First-principles data

According to DFT-r2SCAN, Ir5La2Si4 (Fmmm) has a permittivity at 633 nm (ε1) of 1.8 and a permittivity at 633 nm (ε2) of 14. According to DFT-r2SCAN, Rh2Ni2W (C2/m) has a permittivity at 633 nm (ε1) of -1.4 and a permittivity at 633 nm (ε2) of 37. At the DFT-r2SCAN level, ZrTaSi2As2 (P4mm) shows a permittivity at 633 nm (ε1) of 15 and a permittivity at 633 nm (ε2) of 13. According to DFT-r2SCAN, Cu2Zr2P3 (C2/m) has a permittivity at 633 nm (ε1) of 6.5 and a permittivity at 633 nm (ε2) of 18. At the r2SCAN+rVV10 level, La4AsP2Te (P2/m) shows a permittivity at 633 nm (ε1) of 8.9 and a permittivity at 633 nm (ε2) of 6.1. At the DFT-r2SCAN level, Al5Ru6Sc (Immm) shows a permittivity at 633 nm (ε1) of -3.2 and a permittivity at 633 nm (ε2) of 5.6. According to DFT-r2SCAN, ZnPd4Ba2Sb3 (P-4m2) has a permittivity at 633 nm (ε1) of -6.3 and a permittivity at 633 nm (ε2) of 11. At the DFT-r2SCAN level, Ru3DyB2 (P6/mmm) shows a permittivity at 633 nm (ε1) of -4.3 and a permittivity at 633 nm (ε2) of 15. According to DFT-r2SCAN, Pd6ZnSb (P4/mmm) has a permittivity at 633 nm (ε1) of -8.6 and a permittivity at 633 nm (ε2) of 27. At the r2SCAN+rVV10 level, Ba2Sb2Te (I4/mmm) shows a permittivity at 633 nm (ε1) of 0.95 and a permittivity at 633 nm (ε2) of 2.4. At the DFT-r2SCAN level, Cu4NiYb (F-43m) shows a permittivity at 633 nm (ε1) of -15 and a permittivity at 633 nm (ε2) of 27. At the DFT-r2SCAN level, SnRh8Ge2 (Immm) shows a permittivity at 633 nm (ε1) of -11 and a permittivity at 633 nm (ε2) of 30. At the DFT-r2SCAN level, half-Heusler SnCoZr shows a permittivity at 633 nm (ε1) of 13 and a permittivity at 633 nm (ε2) of 17. At the DFT-r2SCAN level, Zn2AuZr3 (P4/mmm) shows a permittivity at 633 nm (ε1) of -2.6 and a permittivity at 633 nm (ε2) of 24. According to DFT-r2SCAN, Ti5WC6 (C2/m) has a permittivity at 633 nm (ε1) of 11 and a permittivity at 633 nm (ε2) of 11. At the DFT-r2SCAN level, Sn6Ag6Y (Immm) shows a permittivity at 633 nm (ε1) of -14 and a permittivity at 633 nm (ε2) of 26.